Calculated properties

r2SCAN meta-GGA run on CsLiH2 (#227) finished: density = 3.16 g/cm³, energy above competing phases = 41 meV/atom, cohesive energy = 2.06 eV/atom
r2SCAN meta-GGA run on BaGaF5 (#19) finished: density = 5.14 g/cm³, energy above competing phases = -77 meV/atom, cohesive energy = 4.85 eV/atom
r2SCAN+rVV10 run on Cs2SnI2Cl2 (Fmm2) finished: density = 4.05 g/cm³, energy above competing phases = -8 meV/atom, cohesive energy = 3.11 eV/atom
r2SCAN+rVV10 run on InTiSeBr5 (#10) finished: density = 4.54 g/cm³, energy above competing phases = 22 meV/atom, cohesive energy = 3.35 eV/atom
r2SCAN+rVV10 run on Th2GeSi3 (#44) finished: density = 8.22 g/cm³, energy above competing phases = 53 meV/atom, cohesive energy = 5.84 eV/atom, states at Fermi level = 0.68 per eV per atom
r2SCAN meta-GGA run on CaRh3 (#166) finished: density = 8.41 g/cm³, cohesive energy = 4.89 eV/atom, states at Fermi level = 1.08 per eV per atom
r2SCAN meta-GGA run on UAsSe (#129) finished: density = 9.37 g/cm³, energy above competing phases = -77 meV/atom, cohesive energy = 4.96 eV/atom, states at Fermi level = 0.54 per eV per atom; vs measured: density = 9.831 g/cm³ (PbFCl type, X-ray diffraction)
r2SCAN meta-GGA run on Rh2As (#225) finished: density = 10.11 g/cm³, energy above competing phases = -116 meV/atom, cohesive energy = 5.11 eV/atom, states at Fermi level = 0.34 per eV per atom
r2SCAN meta-GGA run on K4MoO5 (#2) finished: density = 3.12 g/cm³, cohesive energy = 4.32 eV/atom
r2SCAN meta-GGA run on CuGaCl4 (#112) finished: density = 1.47 g/cm³, energy above competing phases = 39 meV/atom, cohesive energy = 3.06 eV/atom
r2SCAN meta-GGA run on chalcopyrite ZnSiAs2 (I-42d) finished: density = 4.71 g/cm³, energy above competing phases = -106 meV/atom, cohesive energy = 3.25 eV/atom; vs measured: density = 4.7 g/cm³ (chalcopyrite)
r2SCAN meta-GGA run on NaSrTbCl6 (P3) finished: density = 3.79 g/cm³, energy above competing phases = 14 meV/atom
r2SCAN+rVV10 run on Ta2Se3 (R3m) finished: density = 9.91 g/cm³, cohesive energy = 5.84 eV/atom, states at Fermi level = 0.206 per eV per atom; vs measured: Ta2Se3 (Mo2S3 type, P21/m): density = 10.04 g/cm³ (X-ray density, X-ray diffraction)
r2SCAN+rVV10 run on Cd(IO3)2 (#82) finished: density = 5.56 g/cm³, cohesive energy = 2.94 eV/atom; vs measured: Cd(IO3)2 (phase not stated): density = 6.43 g/cm³ (298 K)